Simulation summary

Task: estimate the r2SCAN+rVV10 result for a surface Ti atom (bonded to 5 N, and to N of the adsorbate; level with the adsorbate-free surface's top heavy atom; one of 2 alike) beside intact adsorbed Zr(NMe2)4 on bare TiN(100) surface (θ = 0.86 nm⁻²).
Answer: shortest bond length Ti-N 2.09 Å, longest bond length Ti-N 2.16 Å and bond length Ti-N (to the adsorbate) 2.29 Å